When HfS$_{6}$TaV (P3m1, #156) ([1$\bar{1}$00] axis strained uniaxially by +2%) is calculated with PBE+D3(BJ), the net spin moment is 0.12 μ_B/atom. We ran r²SCAN on Li$_{2}$MnO$_{10}$V$_{3}$ (Pm, #6) and found that its net spin moment is 0.25 μ_B/atom. We ran GGA-PBE on W₃ReS₆Se₂ (#156) and found that its net spin moment is 0.04 μ_B/atom. We ran GGA-PBEsol on Mn$_{2}$TiO$_{4}$ (manganese orthotitanate) (Fd$\bar{3}$m, #227) (constrained to the Fe$_{2}$TiO$_{4}$ lattice) and found that its net spin moment is 1.41 μ_B/atom. Measurements on unstrained Mn2TiO4 (spinel, Fd-3m) find a saturation moment per atom of 0.071 μB (4.2 K, saturation). When a sheet of VSe2 is calculated with WC (remark: doubtful), the net spin moment is 0.18 μ_B/atom. When Mg2CrNi5B2 (P4/mbm) is calculated with GGA-PBE, the net spin moment is 0.39 μ_B/atom. We ran GGA-PBEsol on CrHfN$_{3}$Zr (P3m1, #156) (constrained to the CrTiHfN$_{3}$ lattice) and found that its net spin moment is 0.00 μ_B/atom. When Co$_{3}$Cu$_{2}$ (P3m1, #156) ((0001) plane strained biaxially by -2%) is calculated with GGA-PBE, the net spin moment is 0.94 μ_B/atom.